First-principles data

Calculations on Al-doped polar orthorhombic HfO2 (Pca2₁) with Al on 12.5% of cation sites, compensating vacancies on 3.12% of O sites, and the dopants filling adjacent cation planes normal to b in turn (stress-free, Hf28Al4O62 cell) with LDA (remark: not checked against measurements) yield a mean optical permittivity of 4.92. With PBEsol, we obtain for P42/nmc tetragonal HfO2, Gd on 6.25% of cation sites, compensating O vacancies on 1.56% of O sites (clamped to the polar phase's (111) plane at +2% biaxial strain, in its own lowest orientation, one quasi-random Hf30Gd2O63 cell) (remark: not checked against measurements; the tetragonal cell is distorted, and is tetragonal only on average) a mean optical permittivity of 5.05. Calculations on P21/c Hf0.5Zr0.5O2 with 9.38% of the cations replaced by Mg, charge-balanced by O vacancies at 4.69% site concentration (stress-free, one quasi-random Zr15Hf14Mg3O61 cell) with LDA (remark: not checked against measurements) yield a mean optical permittivity of 4.90. With PBEsol, we obtain for Y,Gd-codoped polar orthorhombic (Pca2_1) HfO2 with Y on 6.25% and Gd on 6.25% of the cation sites and compensating vacancies on 3.12% of the O sites (stress-free, one quasi-random Hf28Y2Gd2O62 cell) (remark: not checked against measurements) a mean optical permittivity of 4.99.